First-principles data

## Zn3Ag2Mg [P6/mmm, hexagonal]
HSE06 results
theoretical energy band gap: 0.00 eV

## Zn3Mg2O5 [Cm, monoclinic]
BEEF-vdW results
m_e*: 0.26 m_e